| crystal | system | method | remark | result |
|---|---|---|---|---|
| amorphous ternary oxide containing indium and gallium in a mole ratio of 3 to 1 | O atom (bonded to 3 In and 1 Ga; 3.91 Å from the defect) at an O vacancy (charge +2; the missing O was bonded to 4 In; nearest metals In at 2.3 Å, In at 2.3 Å, In at 2.5 Å, In at 3.0 Å and In at 3.2 Å) | LAK on r²SCAN geometries | such values missed their lab check; a learned potential made the glass; includes a lasting rearrangement of the glass | quadrupole coupling C_Q of ¹⁷O 2.22 MHz |
| amorphous Ga2O3 | O atom (bonded to 4 Ga at 1.88 to 2.15 Å), no defects, quench #3 | LAK on r²SCAN geometries | such values missed their lab check; a learned potential made the glass | quadrupole coupling C_Q of ¹⁷O 2.97 MHz |
| amorphous phase of InGaZnO4 (3 K/ps quench) | O atom (bonded to 1 Ga and 2 Zn at 1.83 to 1.95 Å) (the lower in coupling of 2 such), no defects, quench #2 | LAK on r²SCAN geometries | such values missed their lab check; a learned potential made the glass | quadrupole coupling C_Q of ¹⁷O 4.36 MHz |
| amorphous 4:1:1 indium-gallium-zinc oxide | O atom (bonded to 3 In and 1 Zn; 3.30 Å from the defect) at interstitial H (charge -1; as H on metal; nearest metals In at 1.8 Å, In at 2.0 Å, In at 2.4 Å, In at 3.2 Å and In at 3.6 Å) | HSE06 on r²SCAN geometries | such values missed their lab check; a learned potential made the glass; the structure isn't a minimum in HSE06; usually not the lowest form at this charge; includes a lasting rearrangement of the glass | quadrupole coupling C_Q of ¹⁷O 2.99 MHz |
| amorphous In2O3 | O atom (bonded to 4 In; 3.24 Å from the defect) at an O vacancy holding one H (charge +1; as H on metal; the missing O was bonded to 3 In; nearest metals In at 1.9 Å, In at 2.0 Å, In at 2.9 Å, In at 3.6 Å and In at 3.7 Å) | LAK on r²SCAN geometries | such values missed their lab check; a learned potential made the glass; the sign means little, as η is near 1 | quadrupole coupling C_Q of ¹⁷O 1.26 MHz |
| amorphous 1:2:1 indium-gallium-zinc oxide | O atom (bonded to 3 In; 2.97 Å from the defect) at an O vacancy holding one H (charge +1; as H on metal; the missing O was bonded to 1 In, 2 Ga and 1 Zn; nearest metals Ga at 1.8 Å, Ga at 2.1 Å, In at 2.2 Å, Zn at 2.4 Å and Zn at 3.6 Å) | r²SCAN | such values missed their lab check; a learned potential made the glass | quadrupole coupling C_Q of ¹⁷O 5.83 MHz; field-gradient asymmetry η 0.15 |
| amorphous 2:1:1 indium-gallium-zinc oxide | O atom (bonded to 2 In and 2 Zn; 3.72 Å from the defect) at an O vacancy holding two H (charge +2; as one H on metal and a hydroxyl; the missing O was bonded to 4 In; nearest metals In at 2.0 Å, In at 2.3 Å, In at 2.4 Å, In at 2.7 Å and In at 3.6 Å) | r²SCAN | such values missed their lab check; a learned potential made the glass | quadrupole coupling C_Q of ¹⁷O -2.78 MHz; field-gradient asymmetry η 0.42 |
| amorphous 1:3:6 indium-gallium-zinc oxide | O atom (bonded to 1 Ga and 2 Zn; 3.31 Å from the defect) at an O vacancy holding one H (charge -1; as H on metal; the missing O was bonded to 1 Ga and 3 Zn; nearest metals Zn at 1.4 Å, Zn at 1.4 Å, Zn at 1.6 Å, Zn at 3.4 Å and Zn at 3.4 Å) | r²SCAN | such values missed their lab check; a learned potential made the glass; metals trap two of the electrons, and in HSE06 such forms are almost never as stable as charge +1 | quadrupole coupling C_Q of ¹⁷O 5.32 MHz; field-gradient asymmetry η 0.40 |